Computed values

Rb$_{2}$NaIrBr$_{6}$ (space group P$\bar{3}$m1), (10$\bar{1}$0) slab, 12.7 Å thin film | HSE06 | calculated band gap 3.33 eV
Hf3Au5 (space group P4/mmm), (110) surface, 4.9 Å film | PBEsol | density of states within about 0.2 eV of the Fermi level 0.784 states/eV per atom
Ba$_{2}$MgH$_{6}$ (space group Fm$\bar{3}$m), (111) slab, 9.2 Å thin film | rev-vdW-DF2 | ionization energy 4.06 eV
MnHfSb$_{2}$ (space group P$\bar{3}$m1), (10$\bar{1}$0) slab, 13.7 Å thin film | HSE12 | magnetic moment 1.11 μB per atom
ordered Zr$_{0.75}$Ti$_{0.25}$Rh (space group P4/mmm) | HSE06 | density of states within about 0.2 eV of the Fermi level 0.842 states/eV per atom
Y6ScInN8 (space group P2/m), C substituting for N (site 4 of 4), 6.25% C | PBEsol (remark: doubtful: the moment doesn't fit the electron count, so bands are partly filled on this k-mesh) | net spin moment of the cell 0.550 μB | largest spin moment on one atom 0.141 μB
Y4Rh3Au (space group P4/mmm), neutral Rh vacancy (site 1 of 2), 32-atom cell | HSE06 | density of states within about 0.4 eV of the Fermi level 0.476 states/eV per atom
Nb$_{2}$O$_{2}$F$_{3}$ (space group C2/c), (001) slab, 10.7 Å thin film | r2SCAN+rVV10 | surface energy 1.22 J/m²